Calculated properties

cubic hafnium(IV) carbide (HfC) in Fm-3m, #225, In_Hf / r2SCAN / Bader charge of In 1.38 e / magnetic moment of In 0 μB / relaxation volume 3.3 Å³ / shortest In-C distance 2.40 Å
β-Ga2O3 in C2/m, Be on Ga's site next to In on Ga's site, charge -1, on the Ga site with 4 O at 1.84 to 1.87 Å and the Ga site with 6 O at 1.94 to 2.07 Å, atom: In with 6 O at 2.08 to 2.27 Å, part of the defect / r2SCAN / Bader charge of In (ground state) 1.96 e
NbC in Fm-3m, In migration by the vacancy mechanism, on C's site, paired with a vacancy of C / r2SCAN / Bader charge of In (in the lowest state) -0.38 e / magnetic moment of In (in the lowest state) 0 μB / relaxation volume (in the lowest state) 17.3 Å³ / shortest In-Nb distance (in the lowest state) 2.52 Å / shortest In-C distance (in the lowest state) 3.16 Å
cubic copper (Cu) in Fm-3m, #225, brittle cleavage along a (111) sheet of In solutes occupying Cu lattice sites, 18.09 In per nm² or 1 per primitive cell of the plane, neutral cell, cut between atomic planes 2.06 Å apart, with In in the crystal before cleaving / r2SCAN / Bader charge of In 0.15 e / shortest In-In distance 2.527 Å / expansion normal to the sheet 0.99 Å
bixbyite indium sesquioxide in Ia-3, #206, Mo_In-Zn_In associate, charge +2, on the In site with 6 O at 2.13 to 2.23 Å / r2SCAN / Bader charge of In (one atom 2.9 Å from the defect's centre) 1.94 e / Bader charge of O (one atom 3.0 Å from the defect's centre) -1.17 e / Bader charge of In (one atom 3.3 Å from the defect's centre) 1.94 e / Bader charge of O (one atom 3.4 Å from the defect's centre, the lower in value of 2 sorts there) -1.28 e / Bader charge of O (one atom 3.4 Å from the defect's centre, the higher in value of 2 sorts there) -1.21 e / Bader charge of In (one atom 3.8 Å from the defect's centre) 1.94 e
In_Ti substitutional defect in amorphous TiSi, mean over sites / r2SCAN (remark: a learned potential made the glass) / Bader charge of In 0.08 e / Bader volume of In 18.8 Å³ / magnetic moment of In 0 μB / distance from In to its nearest atom 2.69 Å
an extra In atom in amorphous Ni60Nb40, relaxed from the largest voids, mean over sites / r2SCAN (remark: a learned potential made the glass) / Bader charge of In (at rest) 0.09 e / Bader volume of In (at rest) 16.8 Å³ / magnetic moment of In (at rest) 0 μB / distance from In to its nearest atom (at rest) 2.47 Å
Ti2CN in I41/amd, In on C's site, an ordered alloy / r2SCAN / Bader charge of In -0.43 e / magnetic moment of In 0 μB / relaxation volume 17.7 Å³ / shortest In-Ti distance 2.41 Å / shortest In-C distance 3.04 Å / shortest In-N distance 3.05 Å
tetragonal TaTiN2 in I41/amd, #141, one added atom of indium, an ordered alloy, having taken the site of one Ti, which it pushed off / r2SCAN / Bader charge of In 1.66 e / magnetic moment of In 0 μB / relaxation volume 29.0 Å³ / shortest In-N distance 2.20 Å
excess In atom in non-crystalline Ga2O3, charge +3, mean over cells' lowest sites / r2SCAN (remark: a learned potential made the glass) / Bader charge of In 1.98 e / net spin moment 0.0 μB